Simulation summary

According to RPBE ΔSCF on r2SCAN+rVV10 geometries, a surface Rh atom (bonded to 9 Rh, and to F of the adsorbate; 0.1 Å above the adsorbate-free surface's top heavy atom; one of 3 alike) beside intact adsorbed WF6 on pristine Rh(111) (at a coverage of 1.01/nm²) (remark: its lab check passed, but had no case like this) has a Rh 3d5/2 binding energy (referenced to the Fermi level, calibrated to one measured line) of 306.95 eV and an E_B(Rh 3d5/2) − E_B(substrate Rh 3d5/2) of -0.27 eV.